[rev-vdW-DF2] the reaction CHCHCHCC* + O* → CCHCHCC* + OH* on Ir(100): length of the breaking C-H bond in the transition state = 1.39 Å, dTS(H-O), forming bond = 1.21 Å, magnitude of the imaginary frequency at the transition state in the rigid-slab approximation = 1342 cm^-1, net adsorbate charge at the transition state from Bader analysis = -1.31 e, ΔZPE‡ (forward) = -0.14 eV
[rev-vdW-DF2] cleavage of hydrogen from surface-bound CH3C(CH2)CH3, with CH3C(CH2)CH2 and H both staying adsorbed, on Ni2Al3(10-11) terminated by aluminum: length of the breaking C-H bond in the transition state = 1.74 Å, magnitude of the imaginary frequency at the transition state in the rigid-slab approximation = 680 cm^-1, net adsorbate charge at the transition state from Bader analysis = -1.44 e, ΔZPE‡ (forward) = -0.14 eV
[rev-vdW-DF2] bond cleavage in (CH3)2NNH2* yielding CH3N(CH2)NH2* and H* on the (111) facet of Rh after preadsorption of 1.9 C5H4Et per nm², surface cell area 1.57 nm²: length of the breaking C-H bond in the transition state = 1.54 Å, magnitude of the imaginary frequency at the transition state in the rigid-slab approximation = 956 cm^-1, net adsorbate charge at the transition state from Bader analysis = 0.14 e, ΔZPE‡ (forward) = -0.16 eV
[rev-vdW-DF2] cleavage of hydrogen from surface-bound CH3C(CH2)OH, with CH3C(CH)OH and H both staying adsorbed, on NiAl(100) terminated by aluminum (remark: further bonds break past the saddle): length of the breaking C-H bond in the transition state = 1.76 Å, magnitude of the imaginary frequency at the transition state in the rigid-slab approximation = 1065 cm^-1, net adsorbate charge at the transition state from Bader analysis = -2.20 e, ΔZPE‡ (forward) = -0.16 eV
[rev-vdW-DF2] bond cleavage in adsorbed CH2CCH yielding CHCCH* + H* on the Mo/Si termination of tetragonal MoSi2(110): length of the breaking C-H bond in the transition state = 1.56 Å, magnitude of the imaginary frequency at the transition state in the rigid-slab approximation = 814 cm^-1, net adsorbate charge at the transition state from Bader analysis = -2.39 e, ΔZPE‡ (forward) = -0.14 eV
[rev-vdW-DF2] reaction Hf(N(CH3)2)3(Cp)* → Hf(CH3NCH2)(N(CH3)2)2(Cp)* + H* on Si-terminated HfSi(210) (axes b < c < a) (remark: DFT didn't follow the whole path): length of the breaking C-H bond in the transition state = 1.71 Å, magnitude of the imaginary frequency at the transition state in the rigid-slab approximation = 905 cm^-1, net adsorbate charge at the transition state from Bader analysis = -0.64 e, ΔZPE‡ (forward) = -0.14 eV
[rev-vdW-DF2] reaction CH3* → CH2* + H* on Si-terminated tetragonal WSi2(112) precovered with 4.8 CH3 per nm², surface cell area 1.24 nm² (remark: the surface itself rearranges): length of the breaking C-H bond in the transition state = 1.56 Å, magnitude of the imaginary frequency at the transition state in the rigid-slab approximation = 782 cm^-1, net adsorbate charge at the transition state from Bader analysis = -1.10 e, ΔZPE‡ (forward) = -0.15 eV
[rev-vdW-DF2] the reaction CH3CH(CH3)OH* → CH3C(CH3)OH* + H* on Ru(0001) precovered with 1.9 (Cp) per nm², 1.59 nm² cell: length of the breaking C-H bond in the transition state = 1.51 Å, magnitude of the imaginary frequency at the transition state in the rigid-slab approximation = 937 cm^-1, net adsorbate charge at the transition state from Bader analysis = -0.18 e, ΔZPE‡ (forward) = -0.18 eV
[rev-vdW-DF2] H loss from adsorbed Ni(CH2CHCH2)2 to give Ni(CH2CHCH2)(CH2CHCH)* and H* on Ni/Si-terminated NiSi(111) with 7.8 atoms/nm² of predeposited Ni, surface cell area 1.16 nm² (remark: the barrier may be far too high, as the path may not begin at the reactant's lowest pose; a lower path, on which other bonds change too, may exist): length of the breaking C-H bond in the transition state = 1.80 Å, magnitude of the imaginary frequency at the transition state in the rigid-slab approximation = 712 cm^-1, net adsorbate charge at the transition state from Bader analysis = -0.73 e, ΔZPE‡ (forward) = -0.18 eV
[rev-vdW-DF2] the reaction CH2N* → HCN* + H* on Ru/Si-terminated CsCl-type RuSi(110) precovered with 14.4 Si per nm², 0.97 nm² cell: length of the breaking C-H bond in the transition state = 1.78 Å, magnitude of the imaginary frequency at the transition state in the rigid-slab approximation = 856 cm^-1, net adsorbate charge at the transition state from Bader analysis = -2.44 e, ΔZPE‡ (forward) = -0.20 eV
[rev-vdW-DF2] the reaction Ru(acac)2(CO)2* → Ru(CH3C(O)CC(CH3)O)(acac)(CO)2* + H* on Al-terminated RuAl(100) precovered with 22.3 Ru per nm², 1.61 nm² cell, acac: acetylacetonate (remark: the program warned about an electronic state; the search may have missed a lower arrangement of the layer): length of the breaking C-H bond in the transition state = 1.66 Å, magnitude of the imaginary frequency at the transition state in the rigid-slab approximation = 851 cm^-1, net adsorbate charge at the transition state from Bader analysis = -1.36 e, ΔZPE‡ (forward) = -0.22 eV
[rev-vdW-DF2] the reaction cyclo[C(CH3)CH2CH2CH2CH]* → cyclo[C(CH3)CH2CH2CHCH]* + H* on Si-terminated ZrSi2(021) (axes c < a < b): length of the breaking C-H bond in the transition state = 1.54 Å, magnitude of the imaginary frequency at the transition state in the rigid-slab approximation = 735 cm^-1, net adsorbate charge at the transition state from Bader analysis = -1.03 e, ΔZPE‡ (forward) = -0.16 eV